{"compound": "half-Heusler YNiBi", "method": "r2SCAN", "remark": "signs depend on the cell's orientation", "d14 (SHG) [pm/V]": -783}
{"compound": "BaSr3Sn2", "space_group": "Pmc21", "system": "electrons", "method": "HSE06 with spin–orbit coupling", "thermopower S with 1e+18 carriers/cm³ at 300 K [uV/K]": -321, "thermopower S with 1e+19 carriers/cm³ at 300 K [uV/K]": -144, "thermopower S with 1e+20 carriers/cm³ at 300 K [uV/K]": -51, "thermopower S with 1e+21 carriers/cm³ at 300 K [uV/K]": -36}
{"compound": "CdZnO2", "space_group": "P-4m2", "system": "electrons", "method": "r2SCAN with spin–orbit coupling", "remark": "The undoped crystal's own electrons and holes change the coefficient by 10 μV/K or more up to 10¹⁸ per cm³ at 600 K and up to 10¹⁹ at 900 K, and the second set's often at heavier doping and lower temperature too. Those values hang on the gap, and on giving electrons and holes the same relaxation time. r2SCAN usually makes a gap too narrow. HSE06 gives these bands a gap of 1.44 eV", "thermopower S with 1e+18 carriers/cm³ at 600 K [uV/K]": -246, "thermopower S with 1e+19 carriers/cm³ at 600 K [uV/K]": -137, "thermopower S with 1e+20 carriers/cm³ at 600 K [uV/K]": -51}
{"compound": "intermetallic Pr3Au3Bi4", "space_group": "I-43d, no. 220", "system": "absolute temperature 600 K", "method": "r2SCAN+rVV10", "frequency below which phonons contribute 50% of κL [cm^-1]": 22, "frequency below which phonons contribute 90% of κL [cm^-1]": 53}
{"compound": "Li2Ti6O13 (lithium titanium oxide)", "space_group": "C2/m, no. 12", "method": "r2SCAN", "remark": "without LO-TO splitting", "ω_max(Γ) [cm^-1]": 934}
{"compound": "Co2Pd2O7 (cobalt palladium oxide)", "space_group": "Fd-3m, no. 227", "system": "absolute temperature 300 K", "method": "r2SCAN+U", "remark": "metallic, and in good metals electrons carry most of the heat; the lattice part leaves out scattering by electrons, so may be too high", "lattice thermal conductivity [W/m·K]": 6.9, "lattice contribution to thermal conductivity in the isotopically pure limit [W/m·K]": 6.9, "lattice thermal conductivity at a grain size of 100 nm [W/m·K]": 5.0, "phonon thermal diffusivity [mm²/s]": 2.2, "isochoric volumetric heat capacity [MJ/(m³ K)]": 3.08, "heat-capacity-weighted mean anharmonic linewidth relative to frequency (%)": 2.6}
{"compound": "L21 Co2FeGe", "system": "absolute temperature 600 K", "method": "r2SCAN", "frequency below which phonons contribute 50% of κL [cm^-1]": 160, "frequency below which phonons contribute 90% of κL [cm^-1]": 237}
{"compound": "Cd5(BO3)3Cl", "space_group": "Cm", "method": "HSE06", "optical dielectric constant": 3.40, "refr. index": 1.84, "n_max − n_min": 0.079, "below-gap reflectance": 0.088, "electronic contribution to the polarizability [Å³ per formula unit]": 24.1}
{"compound": "intermetallic La3Au3Bi4", "space_group": "I-43d, no. 220", "system": "absolute temperature 300 K", "method": "r2SCAN+rVV10", "median mean free path of heat carriers [nm]": 62, "thermal-conductivity-weighted median phonon group velocity [km/s]": 1.7, "median heat-carrier lifetime [ps]": 25}
{"compound": "YPS", "space_group": "Pnma, no. 62", "method": "r2SCAN", "rms vibrational amplitude of yttrium along a single axis at T = 298 K [Å]": 0.074, "rms vibrational amplitude of phosphorus along a single axis at T = 298 K [Å]": 0.083, "rms vibrational amplitude of sulfur along a single axis at T = 298 K [Å]": 0.075}
{"compound": "chalcopyrite InGaSb2", "system": "negative charge carriers (e⁻)", "method": "r2SCAN with spin–orbit coupling", "remark": "The undoped crystal's own electrons and holes change the coefficient by 10 μV/K or more up to 10¹⁸ per cm³ at 600 K and up to 10¹⁹ at 900 K, and the second set's often at heavier doping and lower temperature too. Those values hang on the gap, and on giving electrons and holes the same relaxation time. r2SCAN usually makes a gap too narrow. HSE06 gives these bands a gap of 0.39 eV", "largest ratio of power factor to scattering time at 300 K with a thermopower of at least 100 μV/K in magnitude [×10¹⁰ W/(m K² s)]": 0.34}
{"compound": "La6Ge3S14", "space_group": "P3", "system": "holes", "method": "HSE06 with spin–orbit coupling", "maximum power factor divided by relaxation time at 300 K [×10¹⁰ W/(m K² s)]": 5.7, "maximum power factor divided by relaxation time at 600 K [×10¹⁰ W/(m K² s)]": 6.4, "maximum power factor divided by relaxation time at 900 K [×10¹⁰ W/(m K² s)]": 5.6}
{"compound": "Ag2SiSe3", "space_group": "Cc", "method": "r2SCAN", "refractive index for light polarized at θ = 81° from z and φ = 180° from x": 2.593, "refractive index for light polarized at θ = 9° from z and φ = 0° from x": 2.837, "refractive index for polarisation parallel to the b-axis": 2.881}
{"compound": "Zn2Ni3O8 (zinc nickel oxide)", "space_group": "C2/m, no. 12", "method": "r2SCAN+U with spin–orbit coupling", "remark": "The undoped crystal's own electrons and holes change the coefficient by 10 μV/K or more up to 10¹⁹ per cm³ at 900 K, and the second set's often at heavier doping and lower temperature too. Those values hang on the gap, and on giving electrons and holes the same relaxation time. HSE06 gives these bands a gap of 2.32 eV", "intrinsic Seebeck coefficient at 600 K [uV/K]": -264, "intrinsic Seebeck coefficient at 900 K [uV/K]": -186}
{"compound": "K2InMoF6", "space_group": "Pmmn", "method": "r2SCAN+U+rVV10", "formation enthalpy [eV per atom]": -2.68}
{"compound": "γ-Li3PS4", "method": "r2SCAN", "upper limit of the phonon spectrum [cm^-1]": 592, "highest LO phonon frequency at Γ [cm^-1]": 590, "average phonon frequency [cm^-1]": 289, "Debye temperature from the mean phonon frequency [K]": 555, "max. phononic bandgap width [cm^-1]": 82, "vibrational energy at 0 K [meV/atom]": 53.8}